Simulation summary

r²SCAN-D4//ωB97X-D3(BJ) run on gas-phase dissociative electron attachment e⁻ + HfEt(NMe2)3 → HfEt(NMe2)2 + NMe2⁻ (remark: not checked against measurements) finished: thermodynamic threshold (T = 0 K) = 3.55 eV
PBEsol on r²SCAN+rVV10 geometries run on substrate-free HfO2 film 8 cation layers thick, cut parallel to the (-101) plane of the monoclinic P21/c crystal, with 3 NH3 taken up on each face per 35 Å² cell (remark: not checked against measurements) finished: surface formation energy (mean of both faces, relative to the crystal and free NH3 at 0 K) = 0.22 J/m^2, relative energy ΔE taking the bulk m-phase (P21/c) and isolated NH3 at 0 K as zero = 58.8 meV per cation, ΔE per adsorbed NH3 with respect to the clean film (negative when adsorption is favored) = -0.923 eV
RPBE run on CsCl-type RuAl, Nb_Ru center (remark: not checked against measurements) finished: elastic dipole P, with Pij = P δij (positive for expansion of the host) = 8.7 eV
GGA-PBEsol run on Y-doped tetragonal (P42/nmc) ZrO2 with Y on 6.25% of cation sites and compensating vacancies on 1.56% of O sites, clamped to the polar phase's (111) plane at +3% biaxial strain, in its own lowest orientation, one quasi-random Zr30Y2O63 cell (remark: not checked against measurements; the tetragonal cell is distorted, and is tetragonal only on average) finished: calculated band-gap energy (counting any defect levels) = 3.89 eV
r²SCAN run on 4H-SiC, F_C-Ti_Si, 4H polytype, charge -1, C1 symmetry, atom: the defect's F, with 1 Si and 1 Ti as neighbours finished: Einstein wavenumber ν̃_E in the stiffest direction with the remaining atoms held fixed = 751 cm-1, middle principal Einstein frequency of the atom with the rest of the lattice held fixed = 229 cm-1, lowest vibrational wavenumber from the single-atom partial Hessian (all other atoms frozen) = 222 cm-1
r²SCAN+rVV10 run on a rearranged form of amorphous SiO2 with F, after adsorbing 1.4 HF per nm², 1.45 nm² cell (remark: a rebuilt layer, which a real surface needn't reach; one patch of a glass that a learned potential made) finished: initial mean Bader charge of surface Si later bonded to 1 added F = 3.37 e, Q_Bader (mean, after modification) of surface Si bonded to 1 added F = 3.38 e, dbb(Si–O), mean over intact back bonds, before modification, surface Si bonded to 1 added F = 1.616 angstrom, mean Si–O back-bond length after modification, intact back bonds of surface Si bonded to 1 added F = 1.603 angstrom
rev-vdW-DF2 run on substitutional Br at the Mo site 4.1 Å below the Si-terminated Mo3Si(110) surface finished: signed vertical distance of Br above the clean slab's top atoms = -4.17 angstrom, off-site displacement of Br = 0.60 angstrom, Br–Mo NN distance = 2.46 angstrom, Br–Si NN distance = 2.61 angstrom, atoms-in-molecules (AIM) charge of bromine = -0.61 e, maximum relaxation distance of any host atom = 0.41 angstrom
HSE06 ΔSCF on r²SCAN+rVV10 geometries run on amorphous Ta2O5 surface with OH at an areal density of 4.7 nm⁻², Al atom (in C2H6Al; bonded to 2 C, and to 2 O of the surface) of the adsorbed product of the step O-H* + AlMe3 → O-AlMe2* + CH4, coverage 0.79 per nm² (remark: its lab check passed, but had no case like this; one small patch, and a learned potential made the glass; the surface is metastable, as it has a lower form; its calibration, in a metal, may not carry over; the product may have lower forms) finished: Al 2p3/2 core-level binding energy (CLBE, from the surface's pre-adsorption vacuum level, aligned to one measured peak) = 77.15 eV
HSE run on an O vacancy near the interface of Al2O3 on Si(001), 3.8 Å into the amorphous Al2O3 from interface 2, the lower (001) face of Si against Al2O3, at a site bonded to 3 Al (remark: one site in one model; includes a wider rearrangement of the stack; not converged with the cell's size; an unsure charge correction; a lower structure may be missing; this method missed its lab check) finished: effective Hubbard correlation energy U of the defect at charge +1 = -0.92 eV
HSE06//r²SCAN+rVV10 run on InGaZnO4 (amorphous, OH-terminated, rearranged) with F substituted for OH at an areal density of 1.7 nm⁻², 1.16 nm² cell (remark: one patch of a glass that a learned potential made) finished: change in the vacuum level from the unmodified surface, with potentials aligned deep in the slab = 0.55 eV
HSE run on Lu5NiPb3 (P63/mcm), r2SCAN structure finished: (ρ₀λ)_a, constant mean free path = 31.2 ×10⁻¹⁶ Ω m², ρλ along the c axis at constant λ = 16.3 ×10⁻¹⁶ Ω m², ρ0λ from the directionally averaged conductivity in the constant-mean-free-path approximation = 23.9 ×10⁻¹⁶ Ω m²
HISS run on Si, Mg_Si center, net spin 3 μB at charge +1 and 2 μB at charge 0 (remark: the spin is unsure; such values missed their lab check) finished: Eem for electron capture at q = +1 (vertical, if radiative) = 0.89 eV, vertical electron photoionization energy of the defect in charge state 0 = 1.24 eV, vertical optical emission energy, defect to valence band, charge 0 before capture = 0.18 eV, vertical hole photoionization energy of the defect in charge state +1 = 0.53 eV
ωB97M-V//r²SCAN+rVV10 run on HCHO adsorbate on a hydroxylated α-Al2O3(0001) surface with a bridging OH coverage of 15.3 per nm², coverage 0.73 per nm², intact (remark: not checked against measurements) finished: adsorption energy (negative if bound) = -0.43 eV
ωB97M-V/SMD//B3LYP-D4 with no outer waters run on aqueous [CeO(H2O)6]²⁺, pentagonal bipyramidal, singlet finished: Ce charge in Knizia's intrinsic atomic orbital scheme = 1.36 e, average net charge per water ligand from IAO population analysis = 0.18 e, IAO partial charge on the oxo oxygen = -0.45 e, IAO charge on the most positive H = 0.434 e
r²SCAN with spin–orbit coupling + Boltzmann transport with a constant mean free path run on Na2In (C2221), r2SCAN structure, axes a < c < b (remark: not checked against measurements; its Fermi surface is small, so slight doping could change this greatly) finished: transverse orbital magnetoresistance Δρ/ρ at Bλ = 100 T nm (averaged over three axes) = 4.3 %, transverse orbital magnetoresistance Δρ/ρ at Bλ = 1000 T nm (averaged over three axes) = 200 %, three-axis-averaged longitudinal orbital magnetoresistance at Bλ = 100 T·nm = 0.63 %, three-axis-averaged longitudinal orbital magnetoresistance at Bλ = 1000 T·nm = 6.0 %
PBE0-D3(BJ) run on gas-phase reaction Al(MeCp)(CH3)2 → AlH(CH3)2 + cyclo[C(CH2)CHCHCHCH] (remark: a bond opens before this saddle, over an unknown barrier) finished: imaginary frequency of the transition state (magnitude) = 423 cm-1, carbon-hydrogen distance in the activated complex (bond being broken) = 1.902 angstrom, aluminum-carbon distance in the activated complex (bond being broken) = 2.348 angstrom, dTS(Al-H), forming bond = 1.655 angstrom
PBE0-D3(BJ) run on gaseous SbCl2(OEt) finished: coordination bond length Sb-Cl, central atom to ligand = 2.352 angstrom, coordination bond length Sb-O, central atom to ligand = 1.923 angstrom, intrinsic atomic orbital partial charge on the central antimony = 1.21 e, q(Sb) of the central atom from Bader analysis = 1.72 e
r²SCAN+rVV10 run on polar orthorhombic (Pca21) HfO2 with La on 6.25% of the cation sites and Mo on 3.12% of the cation sites, stress-free, one quasi-random Hf29La2MoO64 cell, lowest unconstrained path found for polarization reversal in 32 formula units finished: volume per cation site at the transition state = 34.12 Å3, calculated band-gap energy (at the transition state) = 2.39 eV
r²SCAN+rVV10 run on InP, Zn_i center (remark: a lower state may be missing) finished: N_unpaired (q = +2) = 0.0, N_unpaired (q = +1) = 1
HSE06+rVV10 on r²SCAN+rVV10 geometries run on single In atom on free-standing monolayer 1H-MoSe2 with a V_MoSe3 vacancy complex (one Mo and three neighbouring Se, cut from the upper face), where it lands from above, in a periodic sheet of 77 atoms finished: HOMO level, with the atom-side vacuum level as zero = -5.42 eV, absolute LUMO level on the vacuum scale, atom side = -4.38 eV
LAK with a full core hole on r²SCAN geometries run on a-InGaO (In:Ga = 1:1), O atom (neighbours Ga at 1.88 Å (which has 4 O), In at 2.21 Å (6 O), In at 2.22 Å (6 O), In at 2.36 Å (6 O)), defect-free, quenched sample 3, 1 eV broadening, energy scale calibrated to ZnO's measured peak (remark: not checked against measurements; a learned potential made the glass) finished: absolute height of the 1st of 2 peaks in the oxygen K-edge absorption spectrum = 1.54 Mb, O K-edge XANES peak height (absolute cross section, 2nd of 2 peaks) = 0.80 Mb
scalar-relativistic MP2 run on isolated system of one neutral tin atom and one neutral iodine atom, lowest electronic state found, relative to the separate atoms (remark: not checked against measurements) finished: energy relative to the separated atoms at R = 1.5 Å = 39.32 eV, energy relative to the separated atoms at R = 1.6 Å = 26.22 eV, energy relative to the separated atoms at R = 1.8 Å = 10.58 eV, energy relative to the separated atoms at R = 2 Å = 2.840 eV, energy relative to the separated atoms at R = 2.2 Å = -0.852 eV, energy relative to the separated atoms at R = 2.4 Å = -2.459 eV
r²SCAN run on Ag(110) surface (Fm-3m), 16.0 Å slab, relaxed in the 1×1 cell, cut between atomic planes 1.45 Å apart, for the outermost Ag atom finished: out-of-plane displacement Δz from the bulk site (positive outward) = -0.11 angstrom, in-plane displacement from the bulk position = 0.00 angstrom, q_Bader = -0.01 e, closest Ag–Ag separation = 2.818 angstrom
r²SCAN ΔSCF on r²SCAN+rVV10 geometries run on clean (010)-oriented NiSi surface (Pnma convention, b shorter than a and c), surface Si atom (bonded to 4 Ni and Si, and to Br of the adsorbate; 0.1 Å above the adsorbate-free surface's top heavy atom) beside reacted SiBr4 (split into Br3Si (on Ni and Si) and Br (on Si)), coverage 0.89 per nm² (remark: its lab check passed, but had no case like this; the thin slab distorts; the surface is metastable, as it has a lower form; other products may be lower) finished: Si 2p3/2 BE (vs. EF, one-point calibration to experiment) = 99.78 eV, ΔEB(Si 2p3/2) relative to the substrate line = 0.21 eV, initial-state component of the Si 2p3/2 binding energy shift with respect to the substrate line = 0.15 eV, core-hole screening contribution to the Si 2p3/2 BE shift relative to the substrate signal = 0.06 eV